Calculated properties

Pt2Si [I4/mmm], in tension along [001], other stresses relaxed by RPBE (remark: past the first instability in r2SCAN) => true tensile stress (at 32.5% tensile strain) 29.7 GPa, true tensile stress (at 35% tensile strain) 30.0 GPa, true tensile stress (at 37.5% tensile strain) 30.1 GPa, true tensile stress (at 40% tensile strain) 30.0 GPa, true tensile stress (at 42.5% tensile strain) 29.7 GPa, true tensile stress (at 45% tensile strain) 29.3 GPa
OH-terminated amorphous HfO2 (6.7 OH/nm²), reaction O-H* + MoO2Cl2 → O-MoO2Cl* + HCl (first ligand exchange), surface supercell of 1.19 nm² by r2SCAN+rVV10 (remark: this method missed its lab check on barriers; one patch of a glass that a learned potential made; other bonds change too; the path ends above the lowest product, and the step's own rise may be far lower; the saddle may be that of another motion) => overall barrier (largest rise from any state to a later one, desorption included) 1.41 eV